First-principles data

With r²SCAN+rVV10, we obtain for atomic N adsorbed on fluorinated monoclinic ZrO2(-111), with 18.0 F per nm² (θ = 0.75 nm⁻²) (remark: distant slab atoms move, so it may depend on the cell's size; the surface is metastable, as it has a lower form; a bond of the surface opens) a shortest bond from adsorbate N to surface Zr of 2.17 Å and a shortest bond from adsorbate N to surface O of 1.34 Å.